Calculated properties

one Cu atom in Rh(110) (substitutional site, top surface layer) was studied in BEEF-vdW on rescaled rev-vdW-DF2 geometries (remark: the same calculation in rev-vdW-DF2 missed its lab check on pure metals), where its substitution energy (Cu taken from solid Cu, Rh returned to solid Rh) equals -0.29 eV and its segregation energy (from the like site 5.2 Å deep, negative if this site is favored) equals -0.53 eV. Within HSE06 (partly with r2SCAN force constants) + T-matrix and Boltzmann transport, interstitial Mg in diamond-cubic Ge [Fd-3m] (charge +2, no free-carrier scattering, 1e20 defects/cm³) (remark: the same calculation in r2SCAN missed its lab check on dopants that give free carriers) is found to have a lattice thermal conductivity at 300 K (with only the defect's force-constant change, as if it had no mass) of 54.0 W/(m K). The band of the torsion of OH bonded to Si (one mode per cell) at the reacting site before the step O-H* + SiMe2(NMe2)2 → O-SiMe(NMe2)2* + CH4 on amorphous SiO₂ with 4.1 OH/nm² (supercell cross-section 1.5 nm²) was studied in DFT-PBEsol (remark: such values missed their lab check in r2SCAN+rVV10; one small patch, and a learned potential made the glass; less sure, as it couples to atoms that were held), where its harmonic wavenumber equals 566 cm-1. Within B3LYP-D4/C-PCM with no outer waters, aqueous [Zr(SO3)(OH)2(H2O)4] (dodecahedral, singlet, ligand bound by 2 O; ligand, in any protonation state: sulfite) is found to have a O-H bond length of the most positive H of 0.971 Å, a zero-point energy of 356.2 kJ/mol and a coordination number of Zr of 8. Within HSE06 on r2SCAN geometries, an O atom (neighbours Ga at 1.89 Å (which has 4 O), Ga at 1.96 Å (5 O), Ga at 2.07 Å (5 O); 2.37 Å from the defect) at an O vacancy (charge +1; the missing O was bonded to 3 Ga; nearest metals Ga at 1.5 Å, Ga at 1.9 Å, Ga at 2.1 Å, Ga at 3.2 Å and Ga at 3.5 Å) in amorphous indium-gallium oxide (1:5 In:Ga) (remark: not checked against measurements; a learned potential made the glass; this form is never the stable one in HSE06) is found to have an isotropic ¹⁷O hyperfine coupling of -63.7 MHz, a principal ¹⁷O hyperfine value (smallest in size) of -47.7 MHz, a principal ¹⁷O hyperfine value (middle in size) of -48.0 MHz and a principal ¹⁷O hyperfine value (largest in size) of -95.2 MHz. the tetragonal P42/nmc phase of HfO₂ with Si on 6.25% of the cation sublattice and charge-uncompensated vacancies on 3.12% of the O sublattice (zero pressure, one Hf₃₀Si₂O₆₂ SQS) was studied in r2SCAN+rVV10 (remark: this method missed its lab check), where its energy relative to the polar Pca21 phase equals 6.0 meV per formula unit. Within r2SCAN+rVV10 on rescaled rev-vdW-DF2 geometries, In in place of one Si atom 4.5 Å below the Si-terminated IrSi(011) surface (axes b < a < c) (remark: the same calculation in rev-vdW-DF2 missed its lab check on pure metals; a whole plane shifted sideways, so it may depend on the slab's size) is found to have a substitution energy (In taken from gaseous InH3 minus 3/2 H2, Si returned to solid Si) of 0.07 eV. O-vacancy defect in an a-In-Ga-O film composition of In:Ga = 1:2 (atomic) (mean across sites, E_F at CBM, reservoir ½O₂) was studied in DFT-HSE06 (remark: a learned potential made the glass; not checked against measurements; some of its traps are shallow in r2SCAN, and may ionise in a larger cell), where its formation energy (charge 0) equals 3.61 eV. the RhCl(CO)₂···SiH₃ pre-reaction complex for gas-phase abstraction leading to Rh(CO)₂ + SiH₃Cl (S = 1/2) was studied in r2SCAN-D4//ωB97X-D3(BJ) (remark: not checked against measurements), where its enthalpy at 298 K relative to the separated reactants equals -167.1 kJ/mol. Within r2SCAN+rVV10//rev-vdW-DF2, the dissociation of adsorbed CHCHCHCHC into adsorbed CCHCHCHC and H on Ir(111) (remark: not checked against measurements) is found to have a reaction energy (each species adsorbed separately) of -0.21 eV. A Zn atom (neighbours O at 1.89, 1.94 and 1.97 Å; H at 1.75 and 1.83 Å; nearest metal Ga at 2.73 Å; 1.75 Å from the defect) at an O vacancy holding two H (charge +1; as two H on metals; the missing O was bonded to 2 Ga and 1 Zn; nearest metals Zn at 1.8 Å, Ga at 1.9 Å, Ga at 2.2 Å, Ga at 3.0 Å and Ga at 3.3 Å) in amorphous gallium-zinc oxide (2:1 Ga:Zn) was studied in LAK on r2SCAN geometries (remark: a learned potential made the glass; the structure isn't a minimum in HSE06; the isotropic part lacks core polarization; this form is never the stable one in HSE06), where its isotropic ⁶⁷Zn hyperfine coupling equals -42.5 MHz, its principal ⁶⁷Zn hyperfine value (smallest in size) equals -27.1 MHz, its principal ⁶⁷Zn hyperfine value (middle in size) equals -46.3 MHz and its principal ⁶⁷Zn hyperfine value (largest in size) equals -54.1 MHz. Within HSE06 (partly with r2SCAN force constants) + T-matrix and Boltzmann transport, a substitutional lead dopant (PbSi) in Si (neutral charge state, defect density 1×10²⁰ cm⁻³) (remark: the same calculation in r2SCAN missed its lab check) is found to have a lattice thermal conductivity at 300 K (with only the defect's mass change) of 59.9 W/(m K) and a lattice thermal conductivity at 300 K (with only the defect's force-constant change) of 142 W/(m K). Ruddlesden-Popper Ca2ZrO4 (stress-free, space group Pbca, the ideal Ruddlesden-Popper cell's axes a ≤ b) was studied in DFT-PBEsol (remark: the same calculation in r2SCAN+rVV10 missed its lab check), where its soft-mode frequency along a equals 97 cm-1, its soft-mode frequency along b equals 97 cm-1, its soft-mode frequency along c equals 193 cm-1, its soft-mode share of the ionic permittivity along a equals 0.12, its soft-mode share of the ionic permittivity along b equals 0.12 and its soft-mode share of the ionic permittivity along c equals 0.30. the aqueous cleavage of the Ge-O bond of Ge(GeH3)3-OH (a cluster model of germanium) by H2O2 (keeping its O-O bond) (3 extra explicit H2O, [etchant] = 1 M, direct, adduct-free alternative to the lowest pathway found) was studied in PBE0-D3(BJ)/SMD//B3LYP-D4 (remark: this method missed its lab check), where its Gibbs energy barrier at 25 °C (largest rise from the reactants or any minimum reached first) equals 104.7 kJ/mol. Within ωB97M-V//ωB97X-D3(BJ), the gas-phase dissociation CH3CCl3⁺ (in loosely held pieces) → CCl3CH2 + H⁺ (parent molecule: 1,1,1-trichloroethane) (remark: not checked against measurements) is found to have a dissociation energy at 0 K of 7.27 eV. Within a collision-limit estimate on CCSD(T)//PBE0-D3(BJ), the gas-phase reaction GeMe3(NEtMe) → GeMe3 + NEtMe (remark: not checked against measurements) is found to have a log10 of an upper bound on the high-pressure rate constant in s⁻¹ (200 °C) of -15.8, a log10 of an upper bound on the high-pressure rate constant in s⁻¹ (300 °C) of -9.6 and a log10 of an upper bound on the high-pressure rate constant in s⁻¹ (400 °C) of -5.3. The reaction [CH3O]* + HfCl4 → Cl* + [CH3O]HfCl3 at a full inhibitor layer of trimethoxy(propyl)silane (bound by Si(nPr)(OMe)3 → SiC5H13O2* + CH3O*; 1.7 per nm²) on clean (100)-oriented TiN surface (simulation cell cross-section 1.78 nm²) was studied in r2SCAN+rVV10 (remark: not checked against measurements; in the adsorbed product the ligand only bridges to the surface), where its reaction energy (from the separated reactants to the adsorbed products) equals -1.81 eV. the reaction CH* → C* + H* on Al-terminated γ-TiAl(110) was studied in r2SCAN+rVV10//rev-vdW-DF2 (remark: not checked against measurements; the slab's lower magnetic state isn't used), where its reaction energy (each species adsorbed separately) equals -0.05 eV. Within ωB97M-V//ωB97X-D3(BJ), the gas-phase dissociative electron attachment e⁻ + InMe2(O2CH) → InMe(O2CH)⁻ + CH3 (remark: not checked against measurements) is found to have a thermochemical threshold energy at 0 K of 0.92 eV. Within r2SCAN-D4//ωB97X-D3(BJ), the gas-phase dissociative electron attachment e⁻ + Mo(O)HCl → Mo(O)H + Cl⁻ (remark: not checked against measurements) is found to have a thermochemical threshold energy at 0 K of 1.14 eV. one K atom on free-standing graphene with a trivacancy was studied in HSE06+rVV10 on r2SCAN+rVV10 geometries (remark: the same calculation in r2SCAN+rVV10 missed its lab check), where its binding energy (at its deepest site, against the free atom, positive if bound) equals 2.78 eV, its energy relative to the free atom (at the transition state for passing through) equals 1.82 eV, its energy relative to an adatom on the pristine sheet (at its deepest site) equals -1.45 eV and its energy relative to an adatom on the pristine sheet (at the transition state for passing through) equals 3.16 eV. Within r2SCAN+rVV10//rev-vdW-DF2, the reaction Ti(N(CH3)2)3Cp(g) + 13/2 [AlH(CH3)2]2(g) → Al3Ti(s) + Al(CH3)2Cp(g) + 9 Al(CH3)3(g) + 3 HCN(g) + 19/2 H2(g) (remark: this method missed its lab check, putting depositions too far uphill) is found to have an electronic reaction energy of 11.72 eV, a reaction free energy with each gas at 1 bar (200 °C) of -0.28 eV, a reaction free energy with each gas at 1 bar (300 °C) of -2.46 eV and a reaction free energy with each gas at 1 bar (400 °C) of -4.64 eV. a 5-atom Bi cluster on Ta(110) (unreacted with the surface) was studied in RPBE (remark: the same calculation in r2SCAN+rVV10 missed its lab check; a larger cell may hold a lower, longer shape), where its energy of the heaped or upright form less the flat-lying form equals 4.52 eV. Within r2SCAN+rVV10//rev-vdW-DF2, I-adatom-covered β-Mo₂N(001) (Mo/N-terminated) (cell cross-section 1.08 nm^2) (remark: not checked against measurements) is found to have a mean formation energy per adsorbate (0.9 per nm², against I2(g)) of -2.93 eV, a mean formation energy per adsorbate (1.9 per nm², against I2(g)) of -2.93 eV, a mean formation energy per adsorbate (2.8 per nm², against I2(g)) of -2.85 eV, a mean formation energy per adsorbate (3.7 per nm², against I2(g)) of -2.79 eV, a mean formation energy per adsorbate (4.6 per nm², against I2(g)) of -2.74 eV and a mean formation energy per adsorbate (5.6 per nm², against I2(g)) of -2.71 eV. Within rev-vdW-DF2, SiH₃OH on Si-terminated Mo₅Si₃(110) is found to have a zero-point energy change on adsorption of 0.01 eV, a net Bader charge on the adsorbate of -0.28 e, a work function change on adsorption (one adsorbate per 1.01 nm²) of 0.08 eV and a highest harmonic wavenumber of the adsorbate of 3659 cm-1. substitutional Cu on Al sites at the NiAl(110)/O-terminated α-quartz SiO₂(0001) coincidence interface (A = 1.74 nm² per solute, coincidence lattice of 15:8 surface meshes, azimuthal rotation 30°, SiO₂ strained by 2.9% and 0.8%) was studied in DFT-r2SCAN (remark: not checked against measurements; an idealized interface, with no sites tried inside the SiO2; the partner has distorted; the conductor would break within itself first; the fracture surfaces are metastable; the bare oxygen-rich face may have a lower form), where its free-surface segregation energy from a substitutional site in bulk NiAl (negative if bound) (solute on the NiAl fracture surface) equals -0.87 eV. the FCC Cu (111)/BCC Mo (110) (4 atomic layers)/FCC Cu (111) stack (stack listed bottom to top, 10:8:10 surface unit cells, maximum strain 1.1%, twist between close-packed rows of successive crystals 6° then 6°, leads aligned) was studied in DFT-r2SCAN (remark: an idealized interface), where its interlayer spacing (between the lower Cu and the Mo) equals 2.26 Å and its shortest Cu-Mo distance (between the lower Cu and the Mo) equals 2.63 Å. the tetragonal polymorph of Hf₀.₅Zr₀.₅O₂ (P42/nmc) with titanium replacing 18.8% of the host cations (zero pressure, one Hf₁₃Zr₁₃Ti₆O₆₄ SQS) was studied in DFT-HSE06 (remark: not checked against measurements; the tetragonal cell is distorted, and is tetragonal only on average; the cell is held, and may deform if free), where its mean optical permittivity equals 4.67. CH₄ adsorbed on monolayer MoS₂ (freestanding) (coverage 0.72 × 10¹⁴ cm⁻², molecular state) was studied in r2SCAN+rVV10, where its shortest nonbonded distance from adsorbate C to surface S equals 3.78 Å and its largest change in C-H bond length on adsorption equals 0.002 Å. An O atom (bonded to 3 Ga; 3.89 Å from the defect) at interstitial H (charge +1; as a hydroxyl; nearest metals Ga at 2.3 Å, Ga at 2.4 Å, Ga at 2.4 Å, Ga at 2.8 Å and Ga at 3.0 Å) in Ga₂O₃ in the amorphous phase was studied in DFT-r2SCAN (remark: not checked against measurements; a learned potential made the glass; without the cell's charged background, about 0.2 eV higher per unit of positive charge; with the core hole its sign may differ), where its initial-state O 1s binding-energy shift (relative to its element's mean in the defect-free film) equals -0.05 eV and its initial-state O 1s binding-energy shift (relative to the same atom without the defect) equals 0.11 eV. The reaction WF6 → WF5* + F* on amorphous Al₂O₃ with 7.2 OH/nm² (simulation cell cross-section 1.11 nm²) was studied in ωB97M-V//r2SCAN+rVV10 (remark: r2SCAN+rVV10 missed its lab check on barriers; a higher saddle may lie on the way; one patch of a glass that a learned potential made; other bonds change too; the saddle may be that of another motion; the slab has a lower form), where its transition-state energy (relative to the separated reactants) equals -1.54 eV. Within DFT-HSE06, calcium at the hafnium position (CaHf) in monoclinic HfO₂ (ground-state structure at each charge state q) (remark: not checked against measurements) is found to have a change in formation energy at a hydrostatic volume change of -1.5% (charge -2, Fermi level at the valence band top) of 184 meV, a change in formation energy at a hydrostatic volume change of +1.5% (charge -2, Fermi level at the valence band top) of -166 meV, a change in formation energy at -2% biaxial strain in the (001) plane (charge -2, Fermi level at the valence band top) of 487 meV, a change in formation energy at +2% biaxial strain in the (001) plane (charge -2, Fermi level at the valence band top) of -408 meV, a change in formation energy at -1% strain under uniaxial stress along [100] (charge -2, Fermi level at the valence band top) of 127 meV and a change in formation energy at +1% strain under uniaxial stress along [100] (charge -2, Fermi level at the valence band top) of -130 meV.